α-quartz SiO2(10-10) with a vicinal silanol density of 7.6 nm⁻², etch step (*O)3SiF + Cl2(g) → (*O)2SiClF + *OCl (Cl2 breaking the Si-O back bond), 1.31 nm² cell / RPBE//r2SCAN+rVV10 (remark: not checked against measurements; the reference surface relaxed to a lower form) / reactant adsorption energy (negative if bound): 0.07 eV / reaction energy from separated reactants to product: 3.44 eV / reaction energy from separated reactants to product at the most favorable site found: 2.63 eV
cubic boron nitride, Ni atom occupying a B lattice site (Ni_B), net spin 2 μB at charge -1 and 1 μB at charge -2 / r²SCAN (remark: such energies were too low in their lab check) / Eem^vert (e⁻ capture, initial q = -1): 0.14 eV / vertical photoionization energy for electron emission from charge state -2: 1.00 eV / vertical emission energy for radiative capture of a hole by the defect in charge state -2: 4.00 eV / vertical valence-band-to-defect transition energy, initial charge -1: 4.85 eV
cadmium(II) selenide (CdSe) in P6_3mc, No. 186, wurtzite structure, in tension along [0001], other stresses relaxed / r²SCAN / minimum phonon frequency over q-points commensurate with a small supercell at a tensile strain of 15% (excluding acoustic modes at Γ, imaginary given as negative): 0.92 THz
amorphous multicomponent oxide with In, Ga and Zn cations in a mole ratio of 1:3:6, Zn atom (bonded to 3 O; to 4 O without the defect; 1.78 Å from the defect) at an O vacancy (charge 0; the missing O was bonded to 1 Ga and 3 Zn; nearest metals Ga at 1.6 Å, Zn at 1.7 Å, Zn at 1.8 Å, Zn at 2.7 Å and Zn at 3.0 Å) / r²SCAN (remark: such values missed their lab check; a learned potential made the glass) / C_Q(⁶⁷Zn): -20.4 MHz / EFG asymmetry parameter η: 0.52
HO2⁻-mediated cleavage of the Si-N bond of the silicon nitride cluster model Si(NH2)F2-N(SiH3)2 in water, the O-O bond of HO2⁻ staying intact, 3 further explicit waters, etchant at 1 mol/L, associative path / PBE0-D3(BJ)/SMD//B3LYP-D4 (remark: this method missed its lab check; probably overstates the barrier, as another protonated group would leave first; ωB97M-V's Si-N barriers are far below those from measured etch rates) / effective activation Gibbs energy at 25 °C (maximum rise above the lowest preceding minimum, reactants included): 49.4 kJ/mol / log10 of the Eyring rate constant per bond (s⁻¹) at 25 °C and 1 M etchant: 4.1
the reaction MoO2Br2* → MoO2Br* + Br* on Mo(321) precovered with 6.3 Br per nm², 1.11 nm² cell / harmonic transition-state theory on RPBE//rev-vdW-DF2 (remark: the layer rearranges into a higher form than its reference, and a lower one may exist; the saddle has no imaginary mode on a rigid slab; may be too fast, as any rise to the separated fragments isn't counted) / base-10 logarithm of the forward reaction rate constant in s⁻¹ at 200 °C: 8.1 / base-10 logarithm of the forward reaction rate constant in s⁻¹ at 300 °C: 8.8 / base-10 logarithm of the forward reaction rate constant in s⁻¹ at 400 °C: 9.4
monoclinic HfO2(-111) with oxygen replaced by sulfur at 5.3 per nm², starting from the clean surface, recoil ejection of HfS from the surface, kick along the outward normal to the group HfS as a whole with ligands that it shared with its neighbours, which has 3 Hf-O, 2 Hf-S and 1 S-Hf bonds to the surface and whose Hf lies 1.44 Å below the highest atom, 1.31 nm² cell at 0 K / r2SCAN molecular dynamics (remark: not checked against measurements; may be off, as the trajectory didn't conserve energy well) / estimated outward translational kinetic energy of emitted HfS2 far from the surface, given a recoil of 19.02 eV: 0.10 eV
NiSi2 in Fm-3m, F trapped at a vacancy of Si, F next to 1 Si and 1 Ni, including the vacancy's formation, F taken from F2 gas, removed Si referred to the pure element / PBEsol on rescaled r2SCAN geometries (remark: not checked against measurements) / solution energy without ZPE correction: -0.65 eV / energy of dissolution (r2SCAN ZPVE included): -0.62 eV